Calculated properties

NbN (P63mc)
functional: revTPSS
density of states within about 0.2 eV of the Fermi level: 0.280 states/eV per atom
mean Fermi velocity: 2.915 10⁵ m/s
energy relative to the rocksalt structure: 300.4 meV/atom

Sn4SiGe5 (Imm2), (001) plane strained biaxially by -1.5%
functional: DFT (PBE)
density of states within about 0.2 eV of the Fermi level: 0.104 states/eV per atom
energy relative to the unstrained cell: 3.504 meV/atom
mean in-plane stress, positive in tension: -1.317 GPa

SiSn (P3m1)
functional: DFT (PBE)
density of states within about 0.2 eV of the Fermi level: 0.151 states/eV per atom

Hf2TiCrN4 (P2/m)
functional: DFT (PBE)
density of states within about 0.2 eV of the Fermi level: 0.412 states/eV per atom
spin polarisation near the Fermi level: -14.68 %
largest spin moment on one atom: 1.543 μB

CuCl2, sheet
functional: DFT (PBEsol)
density of states within about 0.2 eV of the Fermi level: 0.968 states/eV per atom
largest spin moment on one atom: 0.000 μB

3C-Ag, +3% uniaxial strain parallel to [110]
functional: SCC-DFTB (tight binding)
density of states within about 0.2 eV of the Fermi level: 0.338 states/eV per atom
mean Fermi velocity: 11.64 10⁵ m/s
energy relative to the unstrained cell: -1.800 meV/atom
uniaxial stress, positive in tension: -0.044 GPa

RuSi2 (Fm-3m), on the lattice of CoSi2
functional: DFT (PBE)
density of states within about 0.2 eV of the Fermi level: 0.603 states/eV per atom
mean Fermi velocity: 6.514 10⁵ m/s

ZrWN2 (P4/mmm)
functional: DFT (PBEsol)
density of states within about 0.2 eV of the Fermi level: 0.504 states/eV per atom
mean Fermi velocity: 6.256 10⁵ m/s

MnIr3 (P63/mmc)
functional: DFT (PBE)
remark: not the ground state
density of states within about 0.2 eV of the Fermi level: 0.969 states/eV per atom
spin polarisation near the Fermi level: 51.63 %
largest spin moment on one atom: 2.097 μB

Zr3CN (R-3), +1.6% uniaxial strain parallel to [0001]
functional: r2SCAN+SOC
density of states within about 0.2 eV of the Fermi level: 0.678 states/eV per atom

cubic LaTiO3 (Pm-3m), (001) plane strained biaxially by -1.2%
functional: DFT (r2SCAN)
density of states within about 0.2 eV of the Fermi level: 0.397 states/eV per atom
energy relative to the unstrained cell: 3.768 meV/atom
mean in-plane stress, positive in tension: -4.365 GPa

rock-salt HfC (Fm-3m)
functional: DFT (PBEsol)
density of states within about 0.2 eV of the Fermi level: 0.145 states/eV per atom

Ca2TiNbO6 (P4/mmm)
functional: DFT (r2SCAN)
density of states within about 0.2 eV of the Fermi level: 0.199 states/eV per atom

PtCoGe (F-43m)
functional: DFT (PBEsol)
density of states within about 0.2 eV of the Fermi level: 0.566 states/eV per atom
mean Fermi velocity: 5.018 10⁵ m/s
Drude plasma energy (mean over directions): 5.383 eV
resistivity times mean free path, ρλ (mean over directions): 9.653 10⁻¹⁶ Ω m²

GaSbTe3, sheet
functional: DFT (r2SCAN)
density of states within about 0.2 eV of the Fermi level: 0.316 states/eV per atom

YPt3 (Pm-3m), using the ScPt3 cell parameters
functional: rSCAN
density of states within about 0.2 eV of the Fermi level: 0.573 states/eV per atom
mean Fermi velocity: 4.671 10⁵ m/s

ScZn2Ge2 (I4/mmm)
functional: WC
density of states within about 0.2 eV of the Fermi level: 0.328 states/eV per atom

MnS2 (Pnnm)
functional: DFT (PBEsol)
remark: not the ground state; doubtful
density of states within about 0.2 eV of the Fermi level: 0.307 states/eV per atom
spin polarisation near the Fermi level: -15.11 %

famatinite Cu3SbS4, ε_biax = +1.5% in the (001) plane, all other strains zero
functional: DFT (LDA)
remark: doubtful
density of states within about 0.2 eV of the Fermi level: 0.301 states/eV per atom

In3Al (P4/mmm)
functional: DFT (r2SCAN)
density of states within about 0.2 eV of the Fermi level: 0.463 states/eV per atom
mean Fermi velocity: 10.14 10⁵ m/s

CoZnTe2 (R-3m)
functional: DFT (PBEsol)
density of states within about 0.2 eV of the Fermi level: 0.658 states/eV per atom
mean Fermi velocity: 4.342 10⁵ m/s

Si5C3Ge2 (Cm)
functional: GFN1-xTB (tight binding)
remark: doubtful: this method may have relaxed the cell to another structure than the given one
density of states within about 0.2 eV of the Fermi level: 0.270 states/eV per atom

TaNbC (P3m1), (0001) plane strained biaxially by +1.5%
functional: DFT (LDA)
density of states within about 0.2 eV of the Fermi level: 0.356 states/eV per atom
energy relative to the unstrained cell: 10.98 meV/atom
mean in-plane stress, positive in tension: 8.080 GPa

InGaNAs (P3m1)
functional: PBEsol+D3(BJ)
density of states within about 0.2 eV of the Fermi level: 0.118 states/eV per atom